Relaxed structures from a DFT study of these cases:
- tetrakis(dimethylamido)hafnium adsorbed on a full inhibitor layer of (dimethylamino)dimethyl(octyl)silane (bound by SiMe2(nOct)(NMe2) → SiC11H26N* + CH3*; 1.3 per nm²) on bare W(110)
- the reaction Hf(NMe2)4 → C8H23HfN4* + H* (by C-H scission; Hf(NMe2)4 = tetrakis(dimethylamido)hafnium) at a full inhibitor layer of (dimethylamino)dimethyl(octyl)silane (bound by SiMe2(nOct)(NMe2) → SiC11H26N* + CH3*; 1.3 per nm²) on bare W(110)
- the reaction Hf(NMe2)4 → Hf(NMe2)3* + NMe2* (Hf(NMe2)4 = tetrakis(dimethylamido)hafnium) at a full inhibitor layer of (dimethylamino)dimethyl(octyl)silane (bound by SiMe2(nOct)(NMe2) → SiC11H26N* + CH3*; 1.3 per nm²) on bare W(110)
- the reaction [C11H26NSi]* + Hf(NMe2)4 → NMe2* + [C11H26NSi]Hf(NMe2)3* (Hf(NMe2)4 = tetrakis(dimethylamido)hafnium) at a full inhibitor layer of (dimethylamino)dimethyl(octyl)silane (bound by SiMe2(nOct)(NMe2) → SiC11H26N* + CH3*; 1.3 per nm²) on bare W(110)
- tetrakis(dimethylamido)hafnium adsorbed on a full inhibitor layer of (dimethylamino)dimethyl(octyl)silane (bound by SiMe2(nOct)(NMe2) → SiC11H26N* + CH3*; 1.3 per nm²), less one molecule per cell, on bare W(110)
- the reaction Hf(NMe2)4 → C8H23HfN4* + H* (by C-H scission; Hf(NMe2)4 = tetrakis(dimethylamido)hafnium) at a full inhibitor layer of (dimethylamino)dimethyl(octyl)silane (bound by SiMe2(nOct)(NMe2) → SiC11H26N* + CH3*; 1.3 per nm²), less one molecule per cell, on bare W(110)

They can include metastable forms and reference structures, such as a clean host or a free molecule. Learned potentials proposed many of the starting structures, and made any amorphous part.

A slab (C32H82HfN6Si2W84), relaxed in r2SCAN+rVV10 with the first 42 atoms held:
207
Lattice="12.9382 0 0 -5.9863 11.47 0 0 0 30" pbc="T T F"
W 3.862 0.273 6
W 11.586 0.819 6
W 6.373 1.365 6
W 1.159 1.912 6
W 8.883 2.458 6
W 3.669 3.004 6
W -1.545 3.55 6
W 6.179 4.096 6
W 0.965 4.643 6
W 8.69 5.189 6
W 3.476 5.735 6
W -1.738 6.281 6
W 5.986 6.827 6
W 0.772 7.374 6
W 8.497 7.92 6
W 3.283 8.466 6
W -1.931 9.012 6
W 5.793 9.558 6
W 0.579 10.104 6
W -4.635 10.651 6
W 3.09 11.197 6
W 0 0 8.235
W 7.724 0.546 8.235
W 2.51 1.092 8.235
W 10.235 1.639 8.235
W 5.021 2.185 8.235
W -0.193 2.731 8.235
W 7.531 3.277 8.235
W 2.317 3.823 8.235
W 10.042 4.37 8.235
W 4.828 4.916 8.235
W -0.386 5.462 8.235
W 7.338 6.008 8.235
W 2.124 6.554 8.235
W -3.09 7.101 8.235
W 4.635 7.647 8.235
W -0.579 8.193 8.235
W 7.145 8.739 8.235
W 1.931 9.285 8.235
W -3.283 9.832 8.235
W 4.441 10.378 8.235
W -0.772 10.924 8.235
W 3.864 0.279 10.47
W 11.58 0.825 10.473
W 6.384 1.358 10.459
W 1.158 1.924 10.454
W 8.889 2.463 10.477
W 3.662 3.026 10.466
W -1.534 3.565 10.488
W 6.174 4.089 10.484
W 0.957 4.644 10.471
W 8.672 5.181 10.462
W 3.475 5.744 10.478
W -1.743 6.277 10.468
W 5.983 6.817 10.491
W 0.775 7.38 10.504
W 8.509 7.917 10.453
W 3.291 8.479 10.486
W -1.927 9.023 10.468
W 5.793 9.556 10.465
W 0.594 10.102 10.472
W -4.632 10.652 10.468
W 3.081 11.183 10.48
W 0.025 0.025 12.592
W 7.704 0.539 12.593
W 2.523 1.108 12.64
W 10.26 1.623 12.643
W 5.032 2.226 12.635
W 2.376 3.831 12.595
W 7.389 5.992 12.603
W 2.151 6.539 12.614
W -3.08 7.117 12.605
W 4.654 7.643 12.644
W -0.612 8.212 12.614
W 7.147 8.768 12.643
W -3.32 9.831 12.644
W 4.484 10.407 12.645
W -0.829 10.989 12.631
W -0.155 2.727 12.691
W 7.584 3.254 12.694
W 10.058 4.348 12.66
W 4.881 4.923 12.828
W -0.382 5.508 12.759
W 1.811 9.302 12.887
H 2.966 7.891 13.694
C 5.481 8.966 14.309
C -2.581 11.11 14.34
H 1.896 10.383 14.54
H 0.426 2.18 14.648
H 5.046 9.962 14.64
H 2.931 0.602 14.694
H 6.545 9.024 14.684
H -1.533 11.177 14.736
H 8.235 3.205 14.848
Si -1.426 4.076 14.801
Si 5.657 3.094 14.914
H -3.083 10.318 14.934
N -0.425 5.645 14.997
H 7.288 5.563 15.045
H 5.001 8.218 14.961
C 1.164 9.529 15.013
N 5.268 4.9 15.098
H 0.21 10.044 15.128
H -2.209 6.773 15.204
H 1.456 4.786 15.269
H -0.699 7.713 15.274
C -0.252 2.675 15.401
H -5.63 11.421 15.431
H 1.402 6.542 15.482
H 6.104 6.79 15.546
H 7.152 0.78 15.644
H 11.156 1.151 15.616
C 7.434 2.93 15.581
C 6.36 5.734 15.612
C -1.178 6.766 15.567
H 3.308 4.435 15.69
C 0.867 5.603 15.672
H 3.14 7.83 15.682
H 3.714 6.146 15.762
H 8.798 1.276 15.927
C 4.093 5.142 15.941
H 3.544 2.261 16.009
H 0.489 3.159 16.049
C 7.755 1.543 16.153
C 12.028 1.528 16.17
H 9.61 4.985 16.2
H 3.666 9.455 16.152
C 4.604 2.257 16.269
C 10.367 4.208 16.305
N 1.594 9.132 16.277
C 0.057 0.375 16.407
H 4.919 1.217 16.381
H 9.864 3.257 16.446
H 7.577 3.689 16.355
C 2.954 8.652 16.375
H 7.826 9.252 16.569
H 6.568 5.495 16.663
H -1.183 6.706 16.664
H 0.744 5.493 16.759
H -1.5 9.151 16.754
H 5.53 10.343 16.815
H 0.984 0.76 16.855
H 4.345 5.035 17.005
H 11.656 1.897 17.133
H -2.341 10.662 17.097
H 4.726 2.75 17.239
H -1.969 4.408 17.201
C 6.439 10.74 17.283
H 3.183 8.293 17.391
C 7.425 9.607 17.53
H 8.228 6.949 17.573
C -1.888 9.78 17.568
C 7.521 1.437 17.662
H 5.975 8.027 17.758
H 6.507 1.766 17.905
H 7.563 0.381 17.956
H -2.69 9.214 18.06
H -4.657 10.008 18.082
H 8.566 3.252 18.204
Hf 0.871 9.126 18.237
H 6.123 11.164 18.245
C 6.844 8.428 18.3
H 3.648 10.682 18.263
H 9.516 1.796 18.385
C 8.509 2.207 18.527
C 7.85 7.308 18.538
N -0.834 10.152 18.49
H 1.525 5.378 18.773
H -0.953 5.686 18.858
H 6.388 5.73 18.855
N 0.494 7.232 18.923
H 4.363 0.573 18.981
H 2.558 6.798 18.99
H -1.6 7.321 19.072
H 8.72 7.715 19.068
C 7.274 6.149 19.342
C 1.596 6.358 19.272
C -0.768 6.663 19.335
H 6.461 8.777 19.267
C 3.547 10.382 19.308
H 7.999 5.34 19.46
H 4.358 9.672 19.531
C -1.27 11.122 19.468
N 2.246 9.809 19.561
H 3.721 11.277 19.923
C 8.149 2.181 20.007
H -2.098 10.735 20.079
H -0.446 11.387 20.133
H 7.214 2.735 20.16
H 7.942 1.149 20.319
H 6.972 6.477 20.339
H 1.631 6.164 20.356
H -0.804 6.494 20.424
H 9.499 3.776 20.519
H 10.157 2.175 20.773
C 9.243 2.773 20.885
C 2.043 9.527 20.97
H 1.07 9.051 21.133
H 2.815 8.851 21.366
H 2.071 10.448 21.571
C 8.871 2.856 22.359
H 7.967 3.466 22.466
H 8.608 1.855 22.72
H 10.251 4.443 22.882
H 10.89 2.823 23.149
C 9.988 3.436 23.215
H 9.703 3.497 24.267

A slab (C24H58N2Si2W84), relaxed in r2SCAN+rVV10 with the first 42 atoms held:
170
Lattice="12.9382 0 0 -5.9863 11.47 0 0 0 27.5" pbc="T T F"
W 3.862 0.273 6
W 11.586 0.819 6
W 6.373 1.365 6
W 1.159 1.912 6
W 8.883 2.458 6
W 3.669 3.004 6
W -1.545 3.55 6
W 6.179 4.096 6
W 0.965 4.643 6
W 8.69 5.189 6
W 3.476 5.735 6
W -1.738 6.281 6
W 5.986 6.827 6
W 0.772 7.374 6
W 8.497 7.92 6
W 3.283 8.466 6
W -1.931 9.012 6
W 5.793 9.558 6
W 0.579 10.104 6
W -4.635 10.651 6
W 3.09 11.197 6
W 0 0 8.235
W 7.724 0.546 8.235
W 2.51 1.092 8.235
W 10.235 1.639 8.235
W 5.021 2.185 8.235
W -0.193 2.731 8.235
W 7.531 3.277 8.235
W 2.317 3.823 8.235
W 10.042 4.37 8.235
W 4.828 4.916 8.235
W -0.386 5.462 8.235
W 7.338 6.008 8.235
W 2.124 6.554 8.235
W -3.09 7.101 8.235
W 4.635 7.647 8.235
W -0.579 8.193 8.235
W 7.145 8.739 8.235
W 1.931 9.285 8.235
W -3.283 9.832 8.235
W 4.441 10.378 8.235
W -0.772 10.924 8.235
W 3.868 0.281 10.484
W 11.586 0.819 10.463
W 6.383 1.353 10.466
W 1.166 1.915 10.46
W 8.887 2.472 10.478
W 3.668 3.019 10.481
W -1.529 3.561 10.472
W 6.17 4.086 10.49
W 0.961 4.639 10.469
W 8.671 5.19 10.455
W 3.475 5.736 10.474
W -1.745 6.272 10.482
W 5.972 6.807 10.478
W 0.759 7.361 10.485
W 8.495 7.921 10.468
W 3.282 8.468 10.472
W -1.926 9.016 10.477
W 5.793 9.551 10.468
W 0.58 10.102 10.462
W -4.629 10.656 10.475
W 3.092 11.198 10.476
W 7.709 0.563 12.619
W 10.235 1.629 12.641
W -0.17 2.719 12.602
W 2.346 3.813 12.622
W 7.344 6.029 12.6
W 2.12 6.513 12.595
W -3.098 7.124 12.627
W 4.598 7.67 12.645
W -0.58 8.201 12.621
W 7.143 8.763 12.623
W 1.928 9.262 12.646
W 6.949 11.437 12.609
W 2.548 1.093 12.655
W 5.073 2.232 12.698
W 7.568 3.292 12.655
W 10.051 4.39 12.666
W -3.292 9.81 12.654
W 4.451 10.405 12.652
W -0.766 10.963 12.665
W 4.82 4.936 12.827
W -0.39 5.458 12.803
C 3.675 9.156 14.364
C -2.527 11.07 14.356
H 2.988 0.547 14.732
H 4.142 8.206 14.739
H 2.619 9.122 14.747
H -1.472 11.116 14.746
H 10.6 1.886 14.866
H -0.619 2.384 14.893
H 7.226 5.595 14.907
H -1.155 7.82 14.916
H 4.166 9.97 14.94
H -3.021 10.261 14.938
Si 5.531 3.166 15.043
Si -2.131 5.043 15.023
N -0.426 5.819 15.035
N 5.192 5.008 15.079
H 0.594 7.646 15.273
H 6.094 6.902 15.352
C 11.426 2.224 15.538
C 6.323 5.843 15.495
C -0.398 7.225 15.463
H 0.681 4.085 15.552
H -3.335 7.211 15.634
H 7.919 3.611 15.724
H 3.218 4.704 15.71
H 1.543 5.623 15.668
H 3.725 6.396 15.687
H 3.219 2.446 15.785
C 0.588 5.13 15.845
H 11.701 0.14 15.901
H 7.484 1.944 15.94
C 4.043 5.375 15.917
C 7.116 2.965 16.099
C -3.131 6.24 16.1
C 4.224 2.411 16.208
C 10.973 3.522 16.171
H 0.95 1.073 16.269
H 8.843 5.774 16.299
H 4.482 1.362 16.374
C 11.761 1.072 16.474
H 6.58 5.671 16.546
H -0.631 7.327 16.531
H 9.972 3.363 16.578
H 0.35 5.199 16.915
H -5.119 9.974 16.852
H -1.333 3.779 17.029
H 4.301 5.312 16.983
C 0.218 1.19 17.08
H -2.647 6.414 17.068
H 4.212 2.901 17.185
H 11.001 1.014 17.264
H 0.365 2.199 17.485
H 7.783 7.472 17.549
H 6.181 10.044 17.463
C 6.871 3.212 17.6
H 6.204 4.072 17.748
C 7.228 10.19 17.753
H 6.33 2.358 18.018
H 8.693 4.285 17.976
C 0.495 0.168 18.179
H 6.167 7.659 18.23
H 8.786 2.577 18.361
C 8.131 3.455 18.419
C 7.234 7.759 18.448
H 1.527 0.288 18.53
C 7.574 9.187 18.847
H -0.149 0.383 19.041
H -4.298 9.262 19.089
H 7.484 7.043 19.235
H 7.035 9.455 19.763
C 7.854 3.8 19.876
H 7.212 4.687 19.906
H 9.761 4.761 20.11
H 7.283 2.994 20.353
H -3.462 6.919 20.573
H 9.711 3.121 20.705
C 9.135 4.052 20.664
H 7.375 6.028 21.648
C -3.667 7.052 21.637
H -4.094 8.049 21.761
C 8.907 4.563 22.086
C 8.333 5.978 22.175
H -2.709 7.03 22.163
H 8.237 3.87 22.607
H 9.856 4.54 22.632
H 8.107 6.196 23.223

A slab (C32H82HfN6Si2W84), relaxed in r2SCAN+rVV10 with the first 42 atoms held:
207
Lattice="12.9382 0 0 -5.9863 11.47 0 0 0 30" pbc="T T F"
W 3.862 0.273 6
W 11.586 0.819 6
W 6.373 1.365 6
W 1.159 1.912 6
W 8.883 2.458 6
W 3.669 3.004 6
W -1.545 3.55 6
W 6.179 4.096 6
W 0.965 4.643 6
W 8.69 5.189 6
W 3.476 5.735 6
W -1.738 6.281 6
W 5.986 6.827 6
W 0.772 7.374 6
W 8.497 7.92 6
W 3.283 8.466 6
W -1.931 9.012 6
W 5.793 9.558 6
W 0.579 10.104 6
W -4.635 10.651 6
W 3.09 11.197 6
W 0 0 8.235
W 7.724 0.546 8.235
W 2.51 1.092 8.235
W 10.235 1.639 8.235
W 5.021 2.185 8.235
W -0.193 2.731 8.235
W 7.531 3.277 8.235
W 2.317 3.823 8.235
W 10.042 4.37 8.235
W 4.828 4.916 8.235
W -0.386 5.462 8.235
W 7.338 6.008 8.235
W 2.124 6.554 8.235
W -3.09 7.101 8.235
W 4.635 7.647 8.235
W -0.579 8.193 8.235
W 7.145 8.739 8.235
W 1.931 9.285 8.235
W -3.283 9.832 8.235
W 4.441 10.378 8.235
W -0.772 10.924 8.235
W 3.873 0.282 10.467
W 11.58 0.816 10.468
W 6.381 1.369 10.481
W 1.158 1.898 10.472
W 8.895 2.464 10.468
W 3.677 3.007 10.49
W -1.529 3.561 10.474
W 6.165 4.083 10.489
W 0.966 4.639 10.46
W 8.671 5.186 10.453
W 3.473 5.741 10.47
W -1.747 6.269 10.494
W 5.974 6.813 10.469
W 0.76 7.361 10.49
W 8.494 7.92 10.459
W 3.284 8.473 10.474
W -1.928 8.998 10.465
W 5.797 9.569 10.481
W 0.578 10.101 10.462
W -4.631 10.657 10.476
W 3.086 11.198 10.485
W 7.729 0.548 12.625
W 10.222 1.643 12.646
W -0.207 2.756 12.57
W 2.293 3.825 12.611
W 7.331 6.026 12.591
W 2.104 6.509 12.591
W -3.103 7.105 12.637
W 4.605 7.686 12.65
W -0.562 8.193 12.639
W 7.146 8.739 12.61
W -3.26 9.788 12.593
W -0.737 10.892 12.592
W 2.485 1.101 12.674
W 5.001 2.137 12.729
W 7.546 3.298 12.661
W 10.024 4.393 12.677
W 1.938 9.267 12.663
W 4.485 10.425 12.663
W -5.947 11.431 12.731
W 4.797 4.952 12.759
W -0.395 5.466 12.838
C 3.645 9.157 14.344
N 1.406 0.42 14.453
H 4.336 1.308 14.649
H 2.585 9.174 14.731
H -3.782 9.878 14.678
Si 5.996 3.394 14.79
H 4.073 8.22 14.772
H 0.637 2.311 14.935
H 4.149 9.996 14.879
N 5.041 4.948 15.049
Si -2.258 5.116 15.047
H -1.024 7.848 14.964
H 9.767 2.107 15.123
N -0.502 5.778 15.088
H 11.508 2.072 15.208
H 6.8 6.129 15.175
H 3.142 4.087 15.343
C -4.012 10.803 15.252
C 1.05 1.44 15.444
C 4.91 1.935 15.386
H -3.215 7.452 15.443
H 0.681 7.499 15.365
H 5.312 6.982 15.541
C -0.351 7.175 15.524
H 3.244 5.838 15.596
H 0.34 3.946 15.717
H 1.431 5.332 15.728
C 5.827 6.026 15.663
C 10.618 2.235 15.822
C 3.762 4.887 15.752
H -3.099 11.131 15.761
H 5.584 1.228 15.876
C 0.416 5.005 15.932
H 1.933 1.767 16.012
H 7.971 2.648 16.026
H 7.869 4.377 16.031
C -3.184 6.493 15.975
H -4.74 10.454 15.999
H 4.149 2.277 16.091
H 8.719 6.183 16.121
H 0.317 1.046 16.161
C 7.28 3.474 16.174
C 10.622 3.671 16.338
H 10.87 0.184 16.391
H -0.603 7.294 16.585
H 8.442 0.738 16.662
H 5.979 5.839 16.733
H 3.894 4.732 16.834
H -1.988 9.264 16.822
C 10.545 1.118 16.87
H 9.714 3.867 16.913
H -1.492 3.797 17.05
H 0.198 5.173 16.996
H -2.745 6.668 16.966
H 7.995 8.268 16.965
H 6.411 9.06 16.998
H 2.331 9.785 17.138
H -1.164 10.773 17.157
H 4.066 9.741 17.385
C 9.156 0.932 17.475
H 2.345 7.241 17.524
C 6.663 3.444 17.581
H 5.634 3.821 17.564
C 7.214 8.643 17.629
C -1.67 9.926 17.638
H 11.266 1.323 17.672
H 8.849 1.872 17.939
H 6.577 2.407 17.925
H 4.072 7.254 17.88
C 3.111 9.882 17.905
H 1.254 2.668 18.116
H 7.605 5.273 18.21
H 6.789 7.783 18.171
H -0.911 9.379 18.211
H 3.669 2.689 18.313
C 3.079 7.387 18.322
N 7.741 9.627 18.545
C 3.04 11.281 18.503
C 7.431 4.266 18.613
H 0.339 1.293 18.745
H 8.426 3.839 18.779
N 2.424 1.081 18.878
C 1.234 1.899 18.906
C 2.944 8.773 18.935
Hf -3.416 10.512 18.905
H 4.522 1.289 18.953
H 5.907 10.613 18.959
H 2.078 11.385 19.021
C 3.612 1.887 19.066
H 2.933 6.594 19.06
H 3.811 11.394 19.277
H 1.966 8.874 19.42
C 6.73 10.098 19.474
H 5.674 4.737 19.745
H 3.69 8.901 19.727
H 1.118 2.427 19.866
C 6.695 4.383 19.941
H 3.643 2.371 20.056
H 6.297 9.27 20.055
H 7.159 10.806 20.198
H 6.588 3.388 20.394
H 7.41 6.33 20.488
H 5.179 7.03 20.579
H -1.171 11.171 20.642
N -2.852 9.907 20.753
C 7.388 5.322 20.921
H 8.436 5.021 21.025
H -4.397 8.56 21.184
C -1.655 10.477 21.337
C 4.949 7.052 21.647
C -3.503 8.98 21.65
H -0.915 9.7 21.581
H 3.893 7.309 21.744
H 4.687 4.926 21.825
H -2.84 8.143 21.913
H 5.532 7.862 22.093
C 6.746 5.364 22.307
C 5.26 5.72 22.315
H -1.87 11.034 22.261
H -3.805 9.463 22.592
H 6.878 4.388 22.788
H 7.288 6.087 22.927
H 4.912 5.744 23.352

A slab (C32H82HfN6Si2W84), relaxed in r2SCAN+rVV10 with the first 42 atoms held:
207
Lattice="12.9382 0 0 -5.9863 11.47 0 0 0 30" pbc="T T F"
W 3.862 0.273 6
W 11.586 0.819 6
W 6.373 1.365 6
W 1.159 1.912 6
W 8.883 2.458 6
W 3.669 3.004 6
W -1.545 3.55 6
W 6.179 4.096 6
W 0.965 4.643 6
W 8.69 5.189 6
W 3.476 5.735 6
W -1.738 6.281 6
W 5.986 6.827 6
W 0.772 7.374 6
W 8.497 7.92 6
W 3.283 8.466 6
W -1.931 9.012 6
W 5.793 9.558 6
W 0.579 10.104 6
W -4.635 10.651 6
W 3.09 11.197 6
W 0 0 8.235
W 7.724 0.546 8.235
W 2.51 1.092 8.235
W 10.235 1.639 8.235
W 5.021 2.185 8.235
W -0.193 2.731 8.235
W 7.531 3.277 8.235
W 2.317 3.823 8.235
W 10.042 4.37 8.235
W 4.828 4.916 8.235
W -0.386 5.462 8.235
W 7.338 6.008 8.235
W 2.124 6.554 8.235
W -3.09 7.101 8.235
W 4.635 7.647 8.235
W -0.579 8.193 8.235
W 7.145 8.739 8.235
W 1.931 9.285 8.235
W -3.283 9.832 8.235
W 4.441 10.378 8.235
W -0.772 10.924 8.235
W 3.873 0.281 10.465
W 11.579 0.816 10.469
W 6.383 1.37 10.48
W 1.156 1.899 10.47
W 8.897 2.464 10.469
W 3.677 3.005 10.488
W -1.529 3.563 10.475
W 6.166 4.083 10.492
W 0.968 4.641 10.457
W 8.669 5.185 10.453
W 3.475 5.741 10.47
W -1.745 6.271 10.493
W 5.975 6.813 10.471
W 0.76 7.363 10.491
W 8.494 7.92 10.457
W 3.283 8.471 10.477
W -1.929 9.001 10.464
W 5.797 9.568 10.481
W 0.577 10.1 10.463
W -4.631 10.657 10.476
W 3.085 11.197 10.485
W 7.727 0.544 12.623
W 10.22 1.644 12.648
W -0.203 2.762 12.564
W 2.299 3.831 12.605
W 7.332 6.027 12.596
W 2.109 6.505 12.594
W -3.108 7.109 12.624
W -0.562 8.201 12.644
W 7.148 8.746 12.611
W -3.261 9.794 12.597
W -0.739 10.891 12.591
W 2.473 1.102 12.67
W 4.995 2.134 12.725
W 7.541 3.296 12.665
W 10.026 4.4 12.685
W 4.608 7.676 12.654
W 1.942 9.263 12.667
W 4.483 10.421 12.661
W -5.953 11.434 12.727
W 4.805 4.941 12.767
W -0.395 5.477 12.826
C 3.659 9.146 14.347
N 1.364 0.475 14.458
H 4.227 1.338 14.628
H -3.869 9.939 14.703
Si 6.042 3.304 14.817
H 4.103 8.207 14.766
H 2.609 9.163 14.757
H 0.426 2.321 14.903
H -1.24 7.834 14.914
H 4.181 9.983 14.871
H 11.231 1.739 15.11
H 9.572 2.303 15.066
N 5.137 4.893 15.058
Si -2.188 5.029 15.062
N -0.486 5.839 15.066
H 6.97 5.957 15.135
H 0.51 7.685 15.266
C -4.052 10.87 15.278
C 1.026 1.551 15.399
C 4.856 1.902 15.369
H 3.187 4.159 15.358
H 5.544 6.916 15.53
C -0.477 7.256 15.467
H 0.677 4.158 15.603
C 5.999 5.929 15.645
H -3.36 7.248 15.568
C 10.429 2.155 15.741
H 1.488 5.718 15.718
H 3.419 5.877 15.701
H -3.114 11.185 15.748
H 1.928 2.043 15.791
C 3.872 4.887 15.795
H 5.468 1.139 15.856
C 0.546 5.196 15.888
H 4.133 2.311 16.08
H 7.789 2.255 16.118
H 8.032 3.976 16.137
C -3.186 6.295 16.08
H -4.76 10.552 16.06
H 0.45 1.163 16.244
H 9.436 0.332 16.26
C 7.27 3.205 16.259
C 10.852 3.523 16.285
H 8.773 5.869 16.3
H -0.704 7.384 16.533
H -0.228 10.205 16.535
H -1.092 3.46 16.738
H 6.179 5.734 16.711
H 5.839 11.379 16.731
C 10.038 1.094 16.772
H 4.017 4.665 16.862
H 0.295 5.262 16.957
H -2.696 6.504 17.038
H 10.175 3.799 17.105
H 1.096 9.282 17.224
H 3.455 9.801 17.246
H 1.108 11.036 17.323
H 5.043 9.077 17.415
C 0.454 10.155 17.396
C 11.21 0.424 17.48
H 9.38 1.545 17.528
C 6.671 3.262 17.677
H 5.729 3.823 17.706
H 2.539 7.408 17.672
H 3.11 0.934 17.795
H 11.844 1.192 17.937
H 6.413 2.248 18.008
H 4.15 6.791 18.029
C 4.245 9.586 17.973
H -2.867 10.646 17.959
H 7.818 4.944 18.366
C 3.073 0.115 18.529
C 3.285 7.296 18.466
C 4.798 10.887 18.546
H 8.614 3.402 18.554
C 7.645 3.9 18.661
H -1.087 6.425 18.704
H 2.087 0.146 19.019
H -3.431 7.336 19.014
C 3.685 8.649 19.036
H 2.865 6.635 19.229
H 5.649 10.65 19.196
H 4.042 11.352 19.19
H 0.265 7.395 19.301
Hf -0.606 10.059 19.372
N 4.16 0.191 19.484
C -0.784 7.13 19.494
N -1.622 8.314 19.519
H 2.815 9.125 19.505
H 4.23 2.298 19.607
H -1.161 2.873 19.826
C -3.009 8.005 19.78
H 4.43 8.508 19.829
H -3.608 8.918 19.796
H 9.971 4.629 19.894
H 7.334 0.535 19.994
C 7.207 3.849 20.117
H 6.194 4.258 20.212
C 4.14 1.411 20.253
H 9.401 2.216 20.281
H 7.137 2.803 20.434
H -0.817 6.582 20.448
H 3.204 1.515 20.821
C 11.456 2.532 20.815
H -3.133 7.503 20.751
N 0.78 10.16 20.838
H 2.645 11.166 20.848
H 11.691 1.468 20.892
C 9.629 4.279 20.876
H 8.013 5.689 20.885
C 1.566 11.376 20.868
H 4.968 1.43 20.964
C 9.969 2.799 21.014
C 8.147 4.614 21.052
H -0.884 3.064 21.558
H 10.211 4.847 21.611
H 7.35 0.509 21.767
H 0.496 8.362 21.871
H 2.17 8.95 21.871
C 1.115 9.26 21.917
H 9.651 2.44 22
H 7.853 4.426 22.091
H 0.956 9.729 22.899

A slab (C24H58N2Si2W84), relaxed in r2SCAN+rVV10 with the first 42 atoms held:
170
Lattice="12.9382 0 0 -5.9863 11.47 0 0 0 27.5" pbc="T T F"
W 3.862 0.273 6
W 11.586 0.819 6
W 6.373 1.365 6
W 1.159 1.912 6
W 8.883 2.458 6
W 3.669 3.004 6
W -1.545 3.55 6
W 6.179 4.096 6
W 0.965 4.643 6
W 8.69 5.189 6
W 3.476 5.735 6
W -1.738 6.281 6
W 5.986 6.827 6
W 0.772 7.374 6
W 8.497 7.92 6
W 3.283 8.466 6
W -1.931 9.012 6
W 5.793 9.558 6
W 0.579 10.104 6
W -4.635 10.651 6
W 3.09 11.197 6
W 0 0 8.235
W 7.724 0.546 8.235
W 2.51 1.092 8.235
W 10.235 1.639 8.235
W 5.021 2.185 8.235
W -0.193 2.731 8.235
W 7.531 3.277 8.235
W 2.317 3.823 8.235
W 10.042 4.37 8.235
W 4.828 4.916 8.235
W -0.386 5.462 8.235
W 7.338 6.008 8.235
W 2.124 6.554 8.235
W -3.09 7.101 8.235
W 4.635 7.647 8.235
W -0.579 8.193 8.235
W 7.145 8.739 8.235
W 1.931 9.285 8.235
W -3.283 9.832 8.235
W 4.441 10.378 8.235
W -0.772 10.924 8.235
W 3.858 0.279 10.465
W 11.583 0.819 10.462
W 6.377 1.362 10.486
W 1.161 1.907 10.465
W 8.895 2.461 10.464
W 3.678 3.018 10.488
W -1.529 3.562 10.475
W 6.168 4.084 10.489
W 0.965 4.639 10.469
W 8.673 5.189 10.463
W 3.475 5.738 10.468
W -1.75 6.27 10.486
W 5.982 6.811 10.467
W 0.766 7.359 10.486
W 8.496 7.921 10.473
W 3.282 8.47 10.47
W -1.93 9.006 10.47
W 5.793 9.558 10.47
W 0.58 10.101 10.473
W -4.635 10.646 10.466
W 3.083 11.192 10.492
W 2.503 1.073 12.6
W 10.214 1.64 12.65
W -0.179 2.712 12.594
W 2.306 3.825 12.616
W 7.345 6.022 12.598
W 2.098 6.52 12.599
W 4.604 7.673 12.627
W -0.597 8.146 12.617
W 7.157 8.75 12.617
W -3.259 9.822 12.637
W 4.474 10.418 12.65
W -0.755 10.867 12.628
W 6.954 11.447 12.631
W 7.736 0.564 12.654
W 4.997 2.172 12.711
W 7.544 3.285 12.663
W 10.035 4.386 12.673
W -3.087 7.112 12.66
W 1.925 9.253 12.708
W 4.81 4.955 12.771
W -0.386 5.45 12.829
C 3.794 9.087 14.369
C 0.865 10.802 14.372
H 4.237 1.377 14.61
H 4.354 8.171 14.704
H -0.208 10.837 14.716
Si 6.029 3.348 14.807
H 4.333 9.942 14.849
H 7.367 0.19 14.871
H 2.836 8.98 14.904
H 1.227 9.891 14.882
H 9.975 2.146 14.951
Si -2.176 5.092 15.045
H 7.054 5.991 15.047
N 5.189 4.972 15.061
N -0.384 5.622 15.081
H -0.763 7.709 15.209
H 11.71 2.014 15.257
C 4.817 1.979 15.361
H 0.318 3.652 15.458
H 3.291 4.219 15.515
H 1.535 4.923 15.469
H 5.675 6.978 15.537
H 0.925 7.222 15.474
H -3.12 7.434 15.485
C 6.107 5.979 15.606
H 3.456 5.968 15.699
C -0.118 6.946 15.663
C 10.749 2.213 15.751
C 0.518 4.679 15.761
H 5.404 1.237 15.907
C 3.958 5.007 15.854
H 4.044 2.38 16.019
H 7.942 2.397 16.031
C -3.056 6.472 16.008
H 7.961 4.131 16.099
H 10.154 0.209 16.193
C 7.305 3.267 16.211
H 8.858 6.152 16.208
C 10.701 3.632 16.296
H 6.346 5.764 16.656
H -0.301 6.939 16.746
C 10.482 1.092 16.752
H 9.763 3.772 16.835
H 12.489 0.361 16.933
H 0.424 4.765 16.852
H 4.16 4.88 16.925
H -1.45 3.783 17.043
H -2.572 6.648 16.975
H 9.645 1.373 17.407
H 5.719 9.417 17.451
H 4.046 9.933 17.546
C 11.698 0.733 17.597
C 6.719 3.223 17.63
H 5.801 3.818 17.702
H 6.42 2.198 17.874
H -0.846 1.64 18.07
H 5.002 7.006 18.073
H 3.328 7.556 18.1
C 4.96 9.812 18.14
H 7.945 4.782 18.455
H 8.641 3.183 18.588
C 7.7 3.734 18.68
C 4.232 7.45 18.708
C 5.417 11.165 18.677
C 4.691 8.799 19.245
H 6.313 11.017 19.291
H 10.633 0.088 19.352
H 4.014 6.743 19.511
H 5.598 8.667 19.846
H 3.933 9.205 19.924
C 7.182 3.629 20.108
H 9.961 4.316 20.114
H 6.163 4.029 20.154
H -1.139 2.543 20.401
H 7.103 2.571 20.384
H 9.371 1.936 20.542
H 7.944 5.452 20.947
C 9.536 4.019 21.08
C 8.05 4.375 21.122
C 9.84 2.545 21.323
C 11.336 2.264 21.351
H 11.55 1.208 21.523
H 10.061 4.616 21.834
H -1.111 2.84 22.139
H 7.665 4.189 22.131
H 9.384 2.232 22.269
